* (100)-oriented Cu2Zn3 surface (space group Fdd2, no. 43), 4.3 Å film: PBEsol (remark: doubtful) N(E) within ~0.2 eV of EF 0.328 states/eV per atom